Computed values

Compound & System & Functional & Remark & Log10 of the net rate per site in s⁻¹, ignoring competing reactions (150 °C) & Log10 of the net rate per site in s⁻¹, ignoring competing reactions (250 °C) & Log10 of the net rate per site in s⁻¹, ignoring competing reactions (350 °C) \\
\hline
amorphous HfO₂ film surface with an areal OH density of 6.7/nm² & reaction O-H* + HfCl4 → O-HfCl3* + HCl at a full inhibitor layer of pinacolborane (bound by HBpin + H* → BC6H12O2* + H2; 3.3 per nm²), 1.19 nm² supercell, gas pressure 10 Pa & transition-state theory on optB88-vdW//r2SCAN+rVV10 & not checked against measurements; from a constrained structure, not a true saddle; includes a rearrangement of the surface; one patch of a glass that a learned potential made; other bonds change too; the separated products may be too high; the true top may be higher; with estimated vibrations & -19.0 & -15.6 & -13.3 \\